Computed values

compound	symmetry	method	result
hexagonal Ba3(BO3)(PO4)	P63mc	r²SCAN	elastic modulus c11 107 GPa; elastic modulus c12 64.5 GPa; elastic modulus c13 38.0 GPa; elastic modulus c33 129 GPa; elastic modulus c44 29.3 GPa
YBi3V4O16	C222	r²SCAN	elastic modulus c44 84.9 GPa; elastic modulus c55 40.2 GPa; elastic modulus c66 40.3 GPa
Sc5TiN6	C2/m	r²SCAN	elastic modulus c11 467 GPa; elastic modulus c12 109 GPa; elastic modulus c13 103 GPa; elastic modulus c22 468 GPa; elastic modulus c23 104 GPa; elastic modulus c33 473 GPa
rhombohedral Sc4IrPd2Sn	R-3m	r²SCAN	elastic modulus c11 168 GPa; elastic modulus c12 107 GPa; elastic modulus c13 79.4 GPa; elastic modulus c33 189 GPa; elastic modulus c44 34.7 GPa; elastic modulus c14 -1.2 GPa
orthorhombic CaMg2VF8	Cmmm	r2SCAN+U	elastic modulus c11 199 GPa; elastic modulus c12 14.3 GPa; elastic modulus c13 90.8 GPa; elastic modulus c22 207 GPa; elastic modulus c23 41.9 GPa; elastic modulus c33 164 GPa
tetragonal MgNb3Ru4	I4/mmm	r²SCAN	elastic modulus c11 363 GPa; elastic modulus c12 166 GPa; elastic modulus c13 153 GPa; elastic modulus c33 379 GPa; elastic modulus c44 97.0 GPa; elastic modulus c66 93.4 GPa
monoclinic Ag2Au2Zn3	C2/m	r²SCAN	elastic modulus c46 -2.1 GPa
monoclinic C12H16CaN12O16Rb2	C2/m	r2SCAN+rVV10	elastic modulus c11 46.2 GPa; elastic modulus c12 29.9 GPa; elastic modulus c13 25.9 GPa; elastic modulus c22 92.5 GPa; elastic modulus c23 21.1 GPa; elastic modulus c33 32.4 GPa
triclinic Fe3Cr2Ti(PO4)6	P1	r2SCAN+U	elastic modulus c44 53.1 GPa; elastic modulus c55 51.4 GPa; elastic modulus c66 57.9 GPa; elastic modulus c14 7.4 GPa; elastic modulus c15 -3.8 GPa; elastic modulus c16 1.8 GPa
trigonal LaYNi2Si2	P-3m1	r²SCAN	elastic modulus c11 166 GPa; elastic modulus c12 91.7 GPa; elastic modulus c13 75.2 GPa; elastic modulus c33 130 GPa; elastic modulus c44 44.4 GPa; elastic modulus c14 5.5 GPa
YCo3O6	C2/m	r2SCAN+U	elastic modulus c44 74.3 GPa; elastic modulus c55 77.3 GPa; elastic modulus c66 130 GPa; elastic modulus c15 -27.9 GPa; elastic modulus c25 33.1 GPa; elastic modulus c35 2.6 GPa
MgRuO4	P21/c	r²SCAN	elastic modulus c46 -45.6 GPa
monoclinic ZnFe3(P2O7)2	P21/c	r2SCAN+U	elastic modulus c44 59.0 GPa; elastic modulus c55 29.1 GPa; elastic modulus c66 46.9 GPa; elastic modulus c15 6.1 GPa; elastic modulus c25 -16.8 GPa; elastic modulus c35 -5.5 GPa
hexagonal C9H14AgN5S3	P63/m	r2SCAN+rVV10	elastic modulus c11 37.6 GPa; elastic modulus c12 18.0 GPa; elastic modulus c13 15.3 GPa; elastic modulus c33 53.4 GPa; elastic modulus c44 8.7 GPa
trigonal NiCu3Al6	P3m1	r²SCAN	elastic modulus c11 231 GPa; elastic modulus c12 83.7 GPa; elastic modulus c13 54.4 GPa; elastic modulus c33 282 GPa; elastic modulus c44 69.9 GPa; elastic modulus c14 15.8 GPa
SrMg2Ga6	Immm	r²SCAN	elastic modulus c44 36.4 GPa; elastic modulus c55 24.8 GPa; elastic modulus c66 38.1 GPa